Computed values

[r2SCAN+rVV10] BeFeF4 (space group Cmcm, #63): lowest optical vibration = 101 cm⁻¹
[DFT (r2SCAN)] YSiF (space group P4/nmm, #129), (100) face: surface energy = 0.71 J/m²
[r2SCAN+rVV10] TlBiS4 (space group P4/nbm, #125): net moment = 0.00 μB per atom
[DFT (r2SCAN)] Ag2MgSiTe4 (space group I-4, #82), temperature: 300: lattice thermal conductivity in its best direction at 300 K by the Boltzmann equation in r2SCAN = 1.00 W/(m K), mean lattice thermal conductivity with one isotope of each element at 300 K by the Boltzmann equation in r2SCAN = 1.01 W/(m K), share of the heat-carrying phonons' scattering that is by four-phonon collisions in r2SCAN at 300 K = 26 %, free path beyond which half of the heat is carried at 300 K by the Boltzmann equation in r2SCAN = 58.1 nm, lattice thermal conductivity along a at 300 K by the Boltzmann equation in r2SCAN = 1.00 W/(m K), lattice thermal conductivity along b at 300 K by the Boltzmann equation in r2SCAN = 1.00 W/(m K)